First-principles data

SevenNet-l3i5 (machine-learned potential) run on Mg6NPAs2 (space group Fm-3m) finished: formation enthalpy = -0.58 eV per atom
r2SCAN run on ordered Na0.5Li1.5ZnGeSe4 (space group P1, no. 1) finished: hole effective mass (harmonic mean over directions) = 0.611 m_0, arithmetic mean of the Voigt and Reuss shear moduli = 15.23 GPa, Young's modulus (Voigt–Reuss–Hill average) = 40.05 GPa, frequency of the highest optical mode at Γ in the computed cell = 347.8 cm^-1, Hill-averaged Poisson ratio = 0.315, longitudinal sound velocity vl (polycrystalline) = 3.731 km/s
SevenNet-l3i5 (machine-learned potential) run on Sr2SnO3F2 (space group P4/nmm, no. 129) finished: lowest zone-center optical phonon frequency (negative if imaginary) = 19.51 cm^-1
rVV10 run on Ta3Mo3Sb2 (space group R32, no. 155) finished: density of states N(E) averaged over approximately EF ± 0.2 eV = 0.566 states/eV per atom
r2SCAN+rVV10 run on CoPt3O6 (space group Cmmm, no. 65), at 2 GPa (remark: not the ground state) finished: net spin moment = 0.30 μB per atom
HSEsol run on TiGe2 (space group I4/mmm), on the lattice of MoGe2 finished: lowest zone-center optical phonon frequency (negative if imaginary) = 156.0 cm^-1
rVV10 run on 1T-VS2 (space group P-3m1, no. 164) finished: volume = 17.7 Å^3/atom
LDA run on I-Cu2WS4 finished: formation enthalpy = -0.57 eV per atom
r2SCAN run on Ga2AlN2P (space group P3m1, no. 156) finished: lattice parameter along the a axis = 3.368 Å, unit-cell parameter c = 16.74 Å, density = 4.553 g/cm3, mean distance to the closest neighbouring atom = 2.003 Å
BLYP run on Mg4S5O3 (space group R3, no. 146) finished: calculated band gap = 2.05 eV
MN15-L run on CsPbIrH6 (space group P3m1, no. 156) finished: electron effective mass = 0.96 m_0
PBEsol run on NbTiVSi6 (space group Fmm2, no. 42) finished: bulk modulus B = 170 GPa
PET-OMAD-S (machine-learned potential) run on CsTlY2Se4 (space group P-6m2, no. 187) finished: bulk modulus B = 40 GPa
HISS run on BaSr3AsBiO (space group I4mm, no. 107) finished: calculated band gap = 1.65 eV
PBEsol run on Ga2AlBSb4 (space group I-42m, no. 121) finished: polycrystalline transverse sound velocity = 2.651 km/s, Debye characteristic temperature from elastic data = 297.2 K
HSE06 run on SrSiNb2O8 (space group C2/m, no. 12) finished: lowest zone-center optical phonon frequency (negative if imaginary) = 68.10 cm^-1